{"formula": "FeNi(11-20)", "sg": "P-6m2", "case": "5.0 Å thick", "xc": "vdW-DF-C09", "remark": "doubtful: it includes the strain energy of another functional's geometry", "surface energy [J/m2]": 3.1}
{"formula": "Ti4InC2Sb(11-20)", "sg": "P-6m2", "case": "6.4 Å thick", "xc": "PET-MAD-S 1.6 (machine-learned potential)", "surface energy [J/m2]": 2.1}
{"formula": "PbWS4(001)", "sg": "I41/a", "case": "7.8 Å thick", "xc": "LDA", "remark": "doubtful: it includes the strain energy of another functional's geometry", "surface energy [J/m2]": 0.3}
{"formula": "ZnSiN2(11-20)", "sg": "R-3m", "case": "8.5 Å thick", "xc": "PBEsol", "surface energy [J/m2]": 2.1}
{"formula": "CaZrAl2Pb2(100)", "sg": "I4mm", "case": "8.5 Å thick", "xc": "LDA", "surface energy [J/m2]": 1.0}
{"formula": "ZrBeSi(11-20)", "sg": "P63/mmc", "case": "5.6 Å thick", "xc": "PET-OMat-S (machine-learned potential)", "surface energy [J/m2]": 2.2}
{"formula": "Mg2ZnO3(001)", "sg": "Immm", "case": "18.2 Å thick", "xc": "PBE+D3(BJ)+U", "remark": "doubtful: it includes the strain energy of another functional's geometry", "surface energy [J/m2]": 2.5}
{"formula": "HfTiSi2C4", "sg": "P3m1", "case": "(11-20) surface, 6.5 Å film", "xc": "PBE", "surface energy [J/m2]": 1.5}